Calculated properties

rev-vdW-DF2 gives the reaction cyclo[CH(O)CHCHCH2CHCH]* + O* → cyclo[CH(O)CHCHCHCHCH]* + OH* on Ir(100) a r(C···H) of the scissile bond in the transition structure of 1.31 Å, a H-O separation at the saddle point for the nascent bond of 1.19 Å, a rigid-slab imaginary frequency at the first-order saddle point, given as a positive number of 951 1/cm, a net atomic Bader charges summed over the adsorbate in the transition state of -1.04 e and a ZPE correction to E_a,fwd of -0.15 eV.